{"formula": "BaCu2Al", "sg": "R-3m", "case": "+0.75% uniaxial strain along [0001]", "xc": "r2SCAN", "average Poisson strain [%]": -0.092}
{"formula": "NaMgBN2", "sg": "I-4m2", "case": "-2.25% uniaxial strain along [001]", "xc": "r2SCAN", "average Poisson strain [%]": 0.797}
{"formula": "SrCa3S4", "sg": "P4/mmm", "case": "-0.75% uniaxial strain along [110]", "xc": "r2SCAN", "average Poisson strain [%]": 0.109}
{"formula": "WMn2Pt", "sg": "#123", "case": "+0.8% uniaxial strain along [110]", "xc": "PBEsol", "average Poisson strain [%]": -0.212}
{"formula": "Y2CN2O2", "sg": "#194", "case": "+0.75% uniaxial strain along [0001]", "xc": "r2SCAN", "average Poisson strain [%]": -0.229}
{"formula": "hexagonal PdTe", "case": "-2.25% uniaxial strain along [0001]", "xc": "r2SCAN", "average Poisson strain [%]": 0.727}
{"formula": "ordered WS1.5Te0.5", "sg": "#156", "case": "+1% uniaxial strain along [11-20]", "xc": "r2SCAN+D3(BJ)", "average Poisson strain [%]": -0.184}
{"formula": "Ga3BP4", "sg": "#160", "case": "+2% uniaxial strain along [0001]", "xc": "r2SCAN", "average Poisson strain [%]": -0.354}
{"formula": "AlB2N2P", "sg": "#119", "case": "-3% uniaxial strain along [110]", "xc": "r2SCAN", "average Poisson strain [%]": 0.796}
{"formula": "Na2MgHgF6", "sg": "R3", "case": "+1% uniaxial strain along [1-100]", "xc": "r2SCAN", "average Poisson strain [%]": -0.389}
{"formula": "SnGeSi4", "sg": "#156", "case": "+0.8% uniaxial strain along [0001]", "xc": "r2SCAN", "average Poisson strain [%]": -0.135}
{"formula": "AlBP2", "sg": "#115", "case": "-1.5% uniaxial strain along [110]", "xc": "r2SCAN", "average Poisson strain [%]": 0.418}
{"formula": "GaSnSb", "sg": "#164", "case": "-1.5% uniaxial strain along [1-100]", "xc": "r2SCAN", "average Poisson strain [%]": 0.367}
{"formula": "ordered Sn0.25Ge0.125Si0.625", "sg": "#111", "case": "+1.5% uniaxial strain along [110]", "xc": "r2SCAN", "average Poisson strain [%]": -0.313}
{"formula": "MgCdZnO3", "sg": "#164", "case": "-3% uniaxial strain along [0001]", "xc": "r2SCAN", "average Poisson strain [%]": 0.891}
{"formula": "In3Al2As5", "sg": "R3m", "case": "+3% uniaxial strain along [0001]", "xc": "r2SCAN", "average Poisson strain [%]": -0.612}
{"formula": "ordered InP0.75As0.25", "sg": "#156", "case": "+2.4% uniaxial strain along [0001]", "xc": "HSE06", "average Poisson strain [%]": -0.491}
{"formula": "chalcopyrite MgSiP2", "case": "-0.75% uniaxial strain along [001]", "xc": "r2SCAN", "average Poisson strain [%]": 0.273}
{"formula": "AgNi2VS4", "sg": "#111", "case": "+1.2% uniaxial strain along [110]", "xc": "r2SCAN", "average Poisson strain [%]": -0.492}
{"formula": "Ba2GeO4", "sg": "#139", "case": "+2% uniaxial strain along [001]", "xc": "HSE06", "average Poisson strain [%]": -0.474}
{"formula": "TeAsCl", "sg": "#186", "case": "-2.4% uniaxial strain along [1-100]", "xc": "HSE06+D3", "average Poisson strain [%]": 0.645}
{"formula": "TaW2B6", "sg": "#166", "case": "-1.5% uniaxial strain along [11-20]", "xc": "r2SCAN", "average Poisson strain [%]": 0.417}
{"formula": "L10 CoPt", "sg": "#123", "case": "+2.4% uniaxial strain along [110]", "xc": "r2SCAN", "average Poisson strain [%]": -0.914}
{"formula": "Pd8Te", "sg": "#139", "case": "+2% uniaxial strain along [001]", "xc": "r2SCAN", "average Poisson strain [%]": -0.821}